We ran r²SCAN with semicore states on an O atom (bonded to 2 In and 1 Zn at 1.89 to 2.07 Å) in amorphous In-Ga-Zn oxide (In:Ga:Zn = 3:2:1) (defect-free, quenched sample 8) (remark: such values missed their lab check; a learned potential made the glass) and found that its ¹⁷O quadrupole coupling C_Q (eQV_zz/h) is 4.18 MHz. When an O atom (bonded to 3 Ga; 3.49 Å from the defect) at interstitial H (charge -1; as H on metal; nearest metals Ga at 1.5 Å, Ga at 2.6 Å, Ga at 3.4 Å, Ga at 3.4 Å and Ga at 3.5 Å) in amorphous Ga2O3 is calculated with DFT (r2SCAN) (remark: such values missed their lab check; a learned potential made the glass; usually not the lowest form at this charge), the ¹⁷O quadrupole coupling C_Q (eQV_zz/h) is 5.49 MHz and the ηQ is 0.21.